Simulation summary

Task: estimate the r2SCAN result for interstitial In near the interface of a-SiO2 on a-InGaZnO4 (interface model 2) (site in a-SiO2 at 3.7 Å from interface no. 2, coordinated by 4 O in the +3 state and by 1 O in the +1 state) (remark: one site in one model; one charge is only metastable; includes a wider rearrangement of the stack; not converged with the cell's size; an unsure charge correction; the same calculation in HSE06 missed its lab check).
Answer: transition level above valence band of amorphous InGaZnO4 (+3/+2) 2.26 eV and transition level above valence band of amorphous InGaZnO4 (+3/+1) 1.70 eV

Task: estimate the HSE06 result for near-interface Sn_Ga plus H in an a-Al2O3/a-InGaZnO4 stack (z = 2.5 Å into amorphous InGaZnO4, with z = 0 at interface 2) (remark: one site in one model; a metastable level; the glass itself may hold the carrier; includes a wider rearrangement of the stack; this method missed its lab check).
Answer: transition level above valence band of amorphous InGaZnO4 (+1/0) 1.78 eV

Q: What does r2SCAN give for C on O's site with added H near the interface of amorphous HfO2 on amorphous InGaZnO4 (6.7 Å into the amorphous InGaZnO4 from interface 1) (remark: one site in one model; one charge is only metastable; the glass itself may hold the carrier; the passivant doesn't stay bonded at the defect; includes a wider rearrangement of the stack; an unsure charge correction; its depth differs with its charge; the same calculation in HSE06 missed its lab check)?
A: The transition level above valence band of amorphous InGaZnO4 (+4/+3) is -0.61 eV and the transition level above valence band of amorphous InGaZnO4 (+3/+2) is 2.00 eV.